formula & space group & case & method & result & experiment \\
\hline
V$_{2}$MgSe$_{4}$ & C2/m, #12 & - & r2SCAN+rVV10 & mass density 5.18 g/cm3; energy above the lowest-energy combination of other phases 12 meV atom⁻¹; cohesive energy per atom 4.34 eV atom⁻¹ & - \\
Ti2MnFeRuCu & P4/nmm & - & r2SCAN & mass density 7.60 g/cm3; energy above the lowest-energy combination of other phases 33 meV atom⁻¹; cohesive energy per atom 4.94 eV atom⁻¹; electronic DOS g(E$_{F}$) 0.38 per eV per atom & - \\
PdCu2Sb2 & Pmn21 & - & r2SCAN+rVV10 & mass density 8.48 g/cm3; energy above the lowest-energy combination of other phases 32 meV atom⁻¹; cohesive energy per atom 3.84 eV atom⁻¹; electronic DOS g(E$_{F}$) 0.37 per eV per atom & - \\
HfSc$_{2}$Si & P6$_{3}$/mmc, #194 & - & r2SCAN & mass density 6.02 g/cm3; energy above the lowest-energy combination of other phases 324 meV atom⁻¹; cohesive energy per atom 5.01 eV atom⁻¹; electronic DOS g(E$_{F}$) 0.54 per eV per atom & - \\
SnPtS$_{2}$ & P1, #1 & - & r2SCAN+rVV10 & mass density 7.94 g/cm3; energy above the lowest-energy combination of other phases 81 meV atom⁻¹; cohesive energy per atom 4.45 eV atom⁻¹ & - \\
Ga$_{2}$SrSi$_{2}$ & Pnma, #62 & treated as non-magnetic & r2SCAN & mass density 4.31 g/cm3; cohesive energy per atom 3.68 eV atom⁻¹; electronic DOS g(E$_{F}$) 0.135 per eV per atom & - \\
CuSiO$_{3}$ & P$\bar{1}$, #2 & - & r2SCAN+U+rVV10 & mass density 4.22 g/cm3; energy above the lowest-energy combination of other phases 39 meV atom⁻¹ & - \\
Na21MgZr12O35(NO2) & Pm & - & HSE06 & mass density 4.03 g/cm3; energy above the lowest-energy combination of other phases 55 meV atom⁻¹ & - \\
Cr2GaGe & Pmm2 & - & r2SCAN & mass density 6.20 g/cm3; energy above the lowest-energy combination of other phases 57 meV atom⁻¹; cohesive energy per atom 3.44 eV atom⁻¹; electronic DOS g(E$_{F}$) 0.22 per eV per atom & - \\
Sr₃LaWN₅ (strontium lanthanum tungsten nitride) & C2/c & - & r2SCAN & mass density 6.11 g/cm3; energy above the lowest-energy combination of other phases 81 meV atom⁻¹; cohesive energy per atom 5.29 eV atom⁻¹ & - \\
Bi$_{5}$MoZr$_{10}$ & I422, #97 & - & r2SCAN & mass density 9.23 g/cm3; energy above the lowest-energy combination of other phases 18 meV atom⁻¹; cohesive energy per atom 5.00 eV atom⁻¹; electronic DOS g(E$_{F}$) 0.81 per eV per atom & - \\
GeSiSe4 & Pc & - & r2SCAN+rVV10 & mass density 4.43 g/cm3; energy above the lowest-energy combination of other phases 25 meV atom⁻¹; cohesive energy per atom 3.66 eV atom⁻¹ & - \\
NbSbSe4 & P4122 & - & r2SCAN+rVV10 & mass density 5.56 g/cm3; energy above the lowest-energy combination of other phases 51 meV atom⁻¹; cohesive energy per atom 3.98 eV atom⁻¹; electronic DOS g(E$_{F}$) 0.14 per eV per atom & - \\
arsenopyrite-type RuSbS & - & - & r2SCAN+rVV10 & mass density 7.70 g/cm3; energy above the lowest-energy combination of other phases -36 meV atom⁻¹; cohesive energy per atom 4.74 eV atom⁻¹ & density = 7.76 g/cm³ (arsenopyrite type, 298 K, X-ray density) \\
AlPO$_{4}$ & Cc, #9 & - & r2SCAN & mass density 2.15 g/cm3; energy above the lowest-energy combination of other phases 203 meV atom⁻¹; cohesive energy per atom 5.71 eV atom⁻¹ & AlPO4 (phase not stated): density = 2.56 g/cm³ (296 K) \\
Bi$_{3}$Ni$_{3}$Ti$_{2}$ & P2$_{1}$/m, #11 & - & r2SCAN+rVV10 & mass density 9.53 g/cm3; energy above the lowest-energy combination of other phases 91 meV atom⁻¹; cohesive energy per atom 4.25 eV atom⁻¹; electronic DOS g(E$_{F}$) 0.44 per eV per atom & - \\
Ba$_{3}$SiSe$_{5}$ & P6$_{3}$mc, #186 & - & r2SCAN & mass density 4.35 g/cm3; energy above the lowest-energy combination of other phases 93 meV atom⁻¹; cohesive energy per atom 4.37 eV atom⁻¹ & Ba3SiSe5 (orthorhombic, Pnma): density = 5.035 g/cm³ (calculated from X-ray cell) \\
BaLaNbO5 & P4/nmm & - & r2SCAN & mass density 5.62 g/cm3; energy above the lowest-energy combination of other phases 137 meV atom⁻¹; cohesive energy per atom 6.56 eV atom⁻¹ & - \\
HfW2O6 & Pnnm & - & r2SCAN & mass density 10.46 g/cm3; energy above the lowest-energy combination of other phases 79 meV atom⁻¹; cohesive energy per atom 6.96 eV atom⁻¹ & - \\
Ca$_{5}$MgFe$_{4}$C$_{14}$O$_{40}$ & P$\bar{1}$, #2 & - & r2SCAN & mass density 2.78 g/cm3; energy above the lowest-energy combination of other phases 21 meV atom⁻¹; cohesive energy per atom 5.80 eV atom⁻¹ & - \\
Cr$_{5}$Ge & Cmmm, #65 & - & r2SCAN & mass density 6.80 g/cm3; energy above the lowest-energy combination of other phases 30 meV atom⁻¹; cohesive energy per atom 3.53 eV atom⁻¹; electronic DOS g(E$_{F}$) 0.76 per eV per atom & - \\
ZrCuO$_{3}$ & Pnma, #62 & - & r2SCAN & mass density 6.45 g/cm3; energy above the lowest-energy combination of other phases 153 meV atom⁻¹; cohesive energy per atom 6.02 eV atom⁻¹ & - \\
Co$_{5}$O$_{8}$As & F$\bar{4}$3m, #216 & - & r2SCAN+U & mass density 5.64 g/cm3; energy above the lowest-energy combination of other phases 85 meV atom⁻¹ & - \\
ZrZn$_{3}$S$_{5}$ & C2/m, #12 & - & r2SCAN+rVV10 & mass density 3.96 g/cm3; energy above the lowest-energy combination of other phases 100 meV atom⁻¹; cohesive energy per atom 4.08 eV atom⁻¹ & - \\